At the DFT (r2SCAN) level, W2Ge (space group P4/nmm) shows a V/N of 15.4 Å³/atom.
According to r²SCAN+rVV10, Cs₁₂Ag₅CuGeTa₅Te₅S₁₉ (space group No. 1) has a mass per unit volume of 4.58 g/cm³, a decomposition energy ΔEd (compound minus competing phases) of 61 meV per atom and a crystal binding energy relative to isolated atoms of 4.14 eV per atom.
At the hybrid DFT (HSE06) level, K12SiTe3F10 (space group Cmmm) shows a calculated band gap of 3.42 eV.
According to DFT (r2SCAN), Ti₃VO₆ (space group No. 146) has an E_form of -3.08 eV per atom.
At the r²SCAN+rVV10 level, sodium gallate (space group No. 33) shows a bulk elastic modulus of 83 GPa.
According to HSE06+MBD-FI (on r²SCAN+rVV10's structures), CdF₂·2H₂O (space group No. 119) (scheme: MBD-FI, parts: layers) has an exfoliation energy at the HSE06+MBD-FI level of 94.2 meV Å⁻².
According to DFT (r2SCAN), MoPd25Sn6 (space group Pm-3m) has a bulk elastic modulus of 174 GPa.
According to DFT (r2SCAN), HP₂O₃ (space group No. 2) (without spin polarization) has a V/N of 17.4 Å³/atom.
At the DFT (r2SCAN) level, AgNpO₄ (space group No. 65) shows a mass per unit volume of 7.75 g/cm³, a decomposition energy ΔEd (compound minus competing phases) of 25 meV per atom and a crystal binding energy relative to isolated atoms of 5.12 eV per atom.
At the r²SCANh level, Cu₁₆Mg₇PtSi₈Se₂₄S₈ (space group No. 8) shows a calculated band-gap energy (incl. SOC) of 0.85 eV, a mass per unit volume of 4.66 g/cm³ and a decomposition energy ΔEd (compound minus competing phases) of 31 meV per atom.
According to DFT (r2SCAN), NiRu₂Al₃ (space group No. 164) has an E_form of -0.78 eV per atom.
At the r²SCAN+rVV10 level, SrPtO₃ (space group No. 62) shows an E_form of -1.73 eV per atom.
According to DFT (r2SCAN), Ni₂AlB₂ (space group No. 65) has an E_form of -0.23 eV per atom.
According to DFT (r2SCAN), the (311) face of Li₂LaOs₂O₇ (space group No. 36) (remark: may be polar) has a surface energy σ of 0.93 J/m^2.
Experiment gives Ni3P (I-4) a formation enthalpy of -50.2 kcal/mol (298 K). At the DFT (r2SCAN) level, trinickel phosphide (space group No. 82) shows an E_form of -0.43 eV per atom.
At the DFT (r2SCAN) level, the (331) face of LiPtAl₂ (space group No. 225) shows a surface energy σ of 1.30 J/m^2.
At the DFT (r2SCAN) level, WSi2O7 (space group P4212) shows an E_form of -2.70 eV per atom.
At the hybrid DFT (HSE06) level, NaLa₂₃V₇O₄₄(PO₄) (space group No. 1) shows a V/N of 15.9 Å³/atom.
According to DFT (r2SCAN), the (103) face of ZrCu₂Si₂ (space group No. 139) has a vacuum work function of 4.43 eV.
According to r²SCAN+rVV10, La₂IrSi₃ (space group No. 191) has a modulus of rigidity of 65 GPa and a modulus of elasticity of 163 GPa.
At the DFT (r2SCAN) level, TaWCN (space group No. 25) shows a V/N of 10.6 Å³/atom.
At the hybrid DFT (HSE06) level, Na2ZnSiSe4 (space group P4/nbm) shows a calculated lowest direct bandgap of 2.73 eV.
According to r²SCAN+rVV10, Zr₂As (space group No. 129) has a V/N of 21.4 Å³/atom.
At the r²SCAN+rVV10 level, W2Te3Se (space group Pmn21) shows a modulus of rigidity of 24 GPa and a modulus of elasticity of 61 GPa.